| Compound | Space group | Case | Theory | Result | expt. |
|---|---|---|---|---|---|
| Na₆H₄ClF | C2/m | - | PET-MAD-S 1.6 (machine-learned potential) | volume 15.2 Å³ per atom | - |
| BaCa3O4 | Cmmm | - | DD-RSH-CAM | calculated smallest direct gap 5.792 eV | - |
| Pb₄Mg₃S₇ | R-3m | - | DFT (PBEsol) | formation energy -0.89 eV per atom | - |
| R-Nb₂O₅ | - | +2% biaxial strain in the (010) plane | DFT (PBEsol) | electron effective mass 0.66 electron masses | Nb2O5 (α): electron mass 4 m_e (oxygen-deficient, n-type, Seebeck effect) |
| Ni₄Ru₂NbTa | Pmm2 | - | r2SCAN meta-GGA | formation energy -0.29 eV per atom | - |
| Cu₂NiFe | P4mm | - | optPBE-vdW | density of states within about 0.2 eV of the Fermi level 0.714 states/eV per atom; mean Fermi velocity 3.666 10⁵ m/s; spin polarisation near the Fermi level -47.79 %; largest spin moment on one atom 2.575 μB; magnetocrystalline anisotropy (positive for an easy axis) 0.022 meV/atom; magnetocrystalline anisotropy per volume (positive for an easy axis) 0.296 MJ/m³ | - |
| Ga₂Y₃Mg | P4/mmm | - | HSE06 hybrid DFT | volume 24.1 Å³ per atom | - |
| Al₆Rh₃Ni₂Co | Pm | - | MACE-MPA-0 (machine-learned potential) | bulk modulus 187 GPa | - |
| Ga₂In | I4/mmm | - | DFT (PBEsol) | density of states within about 0.2 eV of the Fermi level 0.413 states/eV per atom; mean Fermi velocity 13.45 10⁵ m/s | - |
| Ag₂Ir₂Ca₃SrN₂ | Pmna | - | r2SCAN meta-GGA | volume 20.0 Å³ per atom | - |
| LuAsO₄ | P4/nbm | - | SevenNet-l3i5 (machine-learned potential) | formation energy -2.33 eV per atom | - |
| MoLi₂Cu₂O₄ | C2/m | - | DFT (PBEsol) | mean distance from the Cu site to its 5 nearest neighbours 2.190 Å | - |
| BiSn₄Ag₂Ni₆Sb | P1 | - | r2SCAN meta-GGA | formation energy -0.05 eV per atom | - |
| RhIrBaO₆ | P312 | at 2 GPa | vdW-DF-C09 | calculated band gap 0.00 eV | - |
| CoFeSi | P3m1 | +2% biaxial strain in the (11-20) plane | DFT (PBEsol) | volume 10.8 Å³ per atom | - |
| Al₂YIn₂N₅ | I-4m2 | - | r²SCAN+rVV10 | hole mass (harmonic mean over directions) 0.769 m_e | - |